First-principles data

crystal & space group & case & theory & remark & result \\
\hline
4H-SiC & #186 & In substituting for C (In_C), 4H polytype, C(h) site, q = -1, no phonon-carrier scattering, defect concentration 1×10²⁰ cm⁻³ & HSE06 (partly with r2SCAN force constants) + T-matrix and Boltzmann transport & the same calculation in r2SCAN missed its lab check on dopants that give free carriers; the defect's scattering is probably a little low; from a small supercell, whose images affect the defect strongly & mean phonon-defect scattering rate τ⁻¹ at a frequency of 2 THz 2.4 ns⁻¹; mean phonon-defect scattering rate τ⁻¹ at a frequency of 3 THz 58 ns⁻¹; mean phonon-defect scattering rate τ⁻¹ at a frequency of 4 THz 570 ns⁻¹; mean phonon-defect scattering rate τ⁻¹ at a frequency of 6 THz 59 ns⁻¹; mean phonon-defect scattering rate τ⁻¹ at a frequency of 8 THz 160 ns⁻¹; mean phonon-defect scattering rate τ⁻¹ at a frequency of 12 THz 140 ns⁻¹ \\
zinc-blende BP & F-43m & interstitial H, charge -1, no free-carrier scattering, 1e20 defects/cm³ & PBEsol (partly with r2SCAN force constants) + T-matrix and Boltzmann transport & the same calculation in r2SCAN missed its lab check on dopants that give free carriers; from a small supercell, whose images affect the defect strongly & mean phonon-defect scattering rate τ⁻¹ at a frequency of 1.5 THz 0.011 ns⁻¹; mean phonon-defect scattering rate τ⁻¹ at a frequency of 2 THz 0.037 ns⁻¹; mean phonon-defect scattering rate τ⁻¹ at a frequency of 3 THz 0.22 ns⁻¹; mean phonon-defect scattering rate τ⁻¹ at a frequency of 4 THz 1.0 ns⁻¹; mean phonon-defect scattering rate τ⁻¹ at a frequency of 6 THz 70 ns⁻¹; mean phonon-defect scattering rate τ⁻¹ at a frequency of 8 THz 76 ns⁻¹ \\
AlAs & - & F substituting for As (F_As), neutral, off-site F, vacancy–interstitial-like, defect concentration 1×10²⁰ cm⁻³ & HSE06 (partly with r2SCAN force constants) + T-matrix and Boltzmann transport & the same calculation in r2SCAN missed its lab check & mean phonon-defect scattering rate τ⁻¹ at a frequency of 0.5 THz 0.055 ns⁻¹; mean phonon-defect scattering rate τ⁻¹ at a frequency of 1 THz 1.0 ns⁻¹; mean phonon-defect scattering rate τ⁻¹ at a frequency of 1.5 THz 7.2 ns⁻¹; mean phonon-defect scattering rate τ⁻¹ at a frequency of 2 THz 43 ns⁻¹; mean phonon-defect scattering rate τ⁻¹ at a frequency of 3 THz 74 ns⁻¹; mean phonon-defect scattering rate τ⁻¹ at a frequency of 4 THz 95 ns⁻¹ \\
α-Al2O3 & R-3c & Sn on Al's site, charge -1, no free-carrier scattering, 1e20 defects/cm³ & r2SCAN + T-matrix and Boltzmann transport & this method missed its lab check on dopants that give free carriers; the defect's scattering is probably a little low & mean phonon-defect scattering rate τ⁻¹ at a frequency of 2 THz 2.5 ns⁻¹; mean phonon-defect scattering rate τ⁻¹ at a frequency of 3 THz 44 ns⁻¹; mean phonon-defect scattering rate τ⁻¹ at a frequency of 4 THz 390 ns⁻¹; mean phonon-defect scattering rate τ⁻¹ at a frequency of 6 THz 120 ns⁻¹; mean phonon-defect scattering rate τ⁻¹ at a frequency of 8 THz 160 ns⁻¹; mean phonon-defect scattering rate τ⁻¹ at a frequency of 12 THz 230 ns⁻¹ \\
GaAs & - & vanadium substituting for Ga, neutral charge state, spin moment 2 μ_B, defect density 1×10²⁰ cm⁻³ & HSE06 (partly with r2SCAN force constants) + T-matrix and Boltzmann transport & the same calculation in r2SCAN missed its lab check; leaves out scattering by the defect's spin or reorientation; from a small supercell, whose images affect the defect strongly & mean phonon-defect scattering rate τ⁻¹ at a frequency of 0.5 THz 0.023 ns⁻¹; mean phonon-defect scattering rate τ⁻¹ at a frequency of 1 THz 0.45 ns⁻¹; mean phonon-defect scattering rate τ⁻¹ at a frequency of 1.5 THz 3.3 ns⁻¹; mean phonon-defect scattering rate τ⁻¹ at a frequency of 2 THz 18 ns⁻¹; mean phonon-defect scattering rate τ⁻¹ at a frequency of 3 THz 16 ns⁻¹; mean phonon-defect scattering rate τ⁻¹ at a frequency of 4 THz 2.2 ns⁻¹ \\
ZnO & - & C substituting for Zn (C_Zn), off-centre C configuration, q = +2, n_def = 1 × 10^20 cm^-3, phonon–electron scattering omitted & PBEsol (partly with r2SCAN force constants) + T-matrix and Boltzmann transport & the same calculation in r2SCAN missed its lab check on dopants that give free carriers; the defect's scattering is probably a little low; rough, as an atom is too loosely held to be harmonic & mean phonon-defect scattering rate τ⁻¹ at a frequency of 1.5 THz 170 ns⁻¹; mean phonon-defect scattering rate τ⁻¹ at a frequency of 2 THz 100 ns⁻¹; mean phonon-defect scattering rate τ⁻¹ at a frequency of 3 THz 110 ns⁻¹; mean phonon-defect scattering rate τ⁻¹ at a frequency of 4 THz 110 ns⁻¹ \\
cubic BAs & F-43m & F on As's site, neutral, F relaxed off the site, 1e20 defects/cm³ & HSE06 (partly with r2SCAN force constants) + T-matrix and Boltzmann transport & the same calculation in r2SCAN missed its lab check; from a small supercell, whose images affect the defect strongly & mean phonon-defect scattering rate τ⁻¹ at a frequency of 1.5 THz 1.5 ns⁻¹; mean phonon-defect scattering rate τ⁻¹ at a frequency of 2 THz 5.9 ns⁻¹; mean phonon-defect scattering rate τ⁻¹ at a frequency of 3 THz 120 ns⁻¹; mean phonon-defect scattering rate τ⁻¹ at a frequency of 4 THz 100 ns⁻¹; mean phonon-defect scattering rate τ⁻¹ at a frequency of 6 THz 92 ns⁻¹; mean phonon-defect scattering rate τ⁻¹ at a frequency of 8 THz 98 ns⁻¹ \\
cubic diamond (C) & - & substitutional vanadium, defect density 1e20 cm-3, -1 charge state, 2 unpaired spins, electron-phonon scattering not included & PBEsol (partly with r2SCAN force constants) + T-matrix and Boltzmann transport & the same calculation in r2SCAN missed its lab check on dopants that give free carriers; leaves out scattering by the defect's spin or reorientation; from a small supercell, whose images affect the defect strongly & mean phonon-defect scattering rate τ⁻¹ at a frequency of 4 THz 2.4 ns⁻¹; mean phonon-defect scattering rate τ⁻¹ at a frequency of 6 THz 300 ns⁻¹; mean phonon-defect scattering rate τ⁻¹ at a frequency of 8 THz 96 ns⁻¹; mean phonon-defect scattering rate τ⁻¹ at a frequency of 12 THz 76 ns⁻¹; mean phonon-defect scattering rate τ⁻¹ at a frequency of 16 THz 170 ns⁻¹; mean phonon-defect scattering rate τ⁻¹ at a frequency of 24 THz 120 ns⁻¹ \\
β-Si3N4 & - & Ti substituting for Si (Ti_Si), neutral, defect concentration 1 × 10²⁰ cm⁻³ & r2SCAN + T-matrix and Boltzmann transport & this method missed its lab check; this method makes the pure crystal's conductivity far too high & mean phonon-defect scattering rate τ⁻¹ at a frequency of 2 THz 0.64 ns⁻¹; mean phonon-defect scattering rate τ⁻¹ at a frequency of 3 THz 8.4 ns⁻¹; mean phonon-defect scattering rate τ⁻¹ at a frequency of 4 THz 19 ns⁻¹; mean phonon-defect scattering rate τ⁻¹ at a frequency of 6 THz 150 ns⁻¹; mean phonon-defect scattering rate τ⁻¹ at a frequency of 8 THz 120 ns⁻¹; mean phonon-defect scattering rate τ⁻¹ at a frequency of 12 THz 94 ns⁻¹ \\
β-Ga2O3 & - & gallium monovacancy (V_Ga), octahedral Ga site, -3 charge state, free-carrier scattering neglected, defect concentration 1×10²⁰ cm⁻³ & PBEsol (partly with r2SCAN force constants) + T-matrix and Boltzmann transport & the same calculation in r2SCAN missed its lab check on dopants that give free carriers; the defect's scattering is probably a little low; the longest shear waves are probably too slow; a lower structure may have been missed; this charge state may not be the stable one & mean phonon-defect scattering rate τ⁻¹ at a frequency of 1 THz 1.6 ns⁻¹ \\
zinc-blende GaP & F-43m & N on P's site, neutral, 1e20 defects/cm³ & HSE06 (partly with r2SCAN force constants) + T-matrix and Boltzmann transport & the same calculation in r2SCAN missed its lab check & mean phonon-defect scattering rate τ⁻¹ at a frequency of 0.5 THz 0.0016 ns⁻¹; mean phonon-defect scattering rate τ⁻¹ at a frequency of 1 THz 0.032 ns⁻¹; mean phonon-defect scattering rate τ⁻¹ at a frequency of 1.5 THz 0.26 ns⁻¹; mean phonon-defect scattering rate τ⁻¹ at a frequency of 2 THz 1.4 ns⁻¹; mean phonon-defect scattering rate τ⁻¹ at a frequency of 3 THz 22 ns⁻¹ \\
bixbyite In2O3 & #206 & Ni substituting for In (Ni_In), In site with S6 symmetry, charge state +1, free-carrier scattering neglected, defect concentration 1 × 10²⁰ cm⁻³ & PBEsol (partly with r2SCAN force constants) + T-matrix and Boltzmann transport & the same calculation in r2SCAN missed its lab check on dopants that give free carriers; the defect's scattering is probably a little low; the change in the bonds probably reaches beyond the atoms calculated & mean phonon-defect scattering rate τ⁻¹ at a frequency of 0.5 THz 0.028 ns⁻¹; mean phonon-defect scattering rate τ⁻¹ at a frequency of 1 THz 0.38 ns⁻¹; mean phonon-defect scattering rate τ⁻¹ at a frequency of 1.5 THz 1.6 ns⁻¹; mean phonon-defect scattering rate τ⁻¹ at a frequency of 2 THz 4.6 ns⁻¹; mean phonon-defect scattering rate τ⁻¹ at a frequency of 3 THz 34 ns⁻¹; mean phonon-defect scattering rate τ⁻¹ at a frequency of 4 THz 54 ns⁻¹ \\